When LaY$_{2}$Cu$_{4}$Ga$_{2}$ (C2/m, monoclinic) is calculated with r2SCAN meta-GGA, the 400–700 nm absorption cross section per volume of a sphere in water in the small-particle limit is 27 μm²/μm³ and the 700–1350 nm absorption cross section per volume of a sphere in water in the small-particle limit is 4.5 μm²/μm³.
When Tl$_{2}$CeNp$_{2}$Se$_{6}$ (C2/m, monoclinic) is calculated with r²SCAN+rVV10, the ⟨q$_{Bader}$⟩(Tl) is 0.58 e, the ⟨q$_{Bader}$⟩(Ce) is 1.83 e, the ⟨q$_{Bader}$⟩(Np) is 1.82 e and the ⟨q$_{Bader}$⟩(Se) is -1.10 e.